HfW3O8 in P1 / DFT-PBE (remark: doubtful: the cell and its end members may not have kept one structure) / ΔH_mix relative to HfO₂ (P21/c) and WO₂ (P21/c) 67.60 meV per atom